DFT results

At the r2SCAN+U level, manganese titanate-II shows a shear modulus G of 76 GPa and an E of 198 GPa. According to r²SCAN, Y3Pd4As4 [Immm] has a shear modulus G of 48 GPa and an E of 127 GPa. According to r²SCAN, Nd3CoP2 [Pnma] has a shear modulus G of 46 GPa and an E of 117 GPa. At the r²SCAN level, Y2PtSi2 [C2/m] shows a shear modulus G of 64 GPa and an E of 162 GPa. At the r²SCAN level, YRu3B2 [P6/mmm] shows a shear modulus G of 112 GPa and an E of 290 GPa. According to r²SCAN, Fe6CoSi [R3m] has a shear modulus G of 83 GPa and an E of 216 GPa. According to r²SCAN, Sr2Cu2CoO2S2 [I4/mmm] has a shear modulus G of 45 GPa and an E of 115 GPa. According to r²SCAN, rhenium dinitride [P2_1/c] has a shear modulus G of 272 GPa and an E of 667 GPa. According to r²SCAN, Y5Ni2As [I4/mcm] has a shear modulus G of 24 GPa and an E of 66 GPa. According to r²SCAN, NiB [Cmcm] has a shear modulus G of 121 GPa and an E of 317 GPa. At the r²SCAN level, Li2SrSnSe4 [I-42m] shows a shear modulus G of 18 GPa and an E of 46 GPa. According to r²SCAN, Mg3Fe20B6 [Fm-3m] has a shear modulus G of 92 GPa and an E of 235 GPa. According to r²SCAN, FeB-type thorium monosilicide has a shear modulus G of 38 GPa and an E of 101 GPa. At the r²SCAN level, TiMo3N4 [Pm-3m] shows a shear modulus G of 66 GPa and an E of 184 GPa. According to r²SCAN, SrNi4Sn2 [I4/mcm] has a shear modulus G of 38 GPa and an E of 103 GPa. At the r²SCAN level, HfZr2N4 [Cmcm] shows a shear modulus G of 119 GPa and an E of 305 GPa. According to r²SCAN, Mg2Pd5 [C2/c] has a shear modulus G of 45 GPa and an E of 121 GPa. At the r²SCAN level, Ti3C2S [P6_3/mmc] shows a shear modulus G of 156 GPa and an E of 374 GPa. At the r²SCAN level, ScTi2N3 [P-3m1] shows a shear modulus G of 190.3 GPa and an E of 461 GPa. According to r2SCAN+U, Li2Ni3RhO8 [C2/m] has a shear modulus G of 65.3 GPa and an E of 168 GPa. According to r²SCAN, Mg2AsF [P2_1/m] has a shear modulus G of 33 GPa and an E of 79 GPa. At the r²SCAN level, ordered Hg0.2Cd0.8S [R3m] shows a shear modulus G of 17 GPa and an E of 45 GPa. At the LDA level, pilsenite (Bi4Te3) [R-3m] shows a shear modulus G of 26 GPa and an E of 64 GPa. At the r²SCAN level, anti-Ruddlesden-Popper Ba4Sb2O [I4/mmm] shows a shear modulus G of 23 GPa and an E of 57 GPa.